First-principles data

orthorhombic LiCuBr₂ (100) surface (space group Pmn2₁), 4.0 Å thick film by PBE -> conduction band minimum below the vacuum level 2.74 eV
tetragonal Zn₄Se₂TeS (100) surface (space group I-42m), 11.4 Å thick film by r2SCAN -> conduction band minimum below the vacuum level 3.77 eV
rhombohedral MgCd₄Se₅ (11-20) surface (space group R3m), 8.7 Å thick film by PBE -> conduction band minimum below the vacuum level 4.28 eV
Al₇GaTe₄Se₄, nanosheet by PBEsol -> conduction band minimum below the vacuum level 3.76 eV
orthorhombic SnGeO₄ (010) surface (space group P2₁2₁2), 5.1 Å thick film by HSE06@PBE -> conduction band minimum below the vacuum level 6.52 eV
Te5Se (space group C2), (100) surface, 17.5 Å film by PW91 -> conduction band minimum below the vacuum level 4.71 eV
rhombohedral NaBiTe₂ (11-20) surface (space group R3m), 5.2 Å thick film by r2SCAN -> conduction band minimum below the vacuum level 4.25 eV
monoclinic NbVO₅ (010) surface (space group Cm), 9.3 Å thick film by PBEsol -> conduction band minimum below the vacuum level 5.09 eV
CdZn2S2Se (space group P3m1), (11-20) surface, 7.9 Å film by PBEsol -> conduction band minimum below the vacuum level 3.98 eV
HfGeO4 (space group Cmmm), (100) surface, 12.9 Å film by PBEsol -> conduction band minimum below the vacuum level 6.87 eV
monoclinic GeSi₂N₄ (100) surface (space group P2₁/m), 13.5 Å thick film by SCAN -> conduction band minimum below the vacuum level 5.70 eV
tetragonal B₂Te₅ (100) surface (space group I4/m), 16.0 Å thick film by PBE -> conduction band minimum below the vacuum level 4.35 eV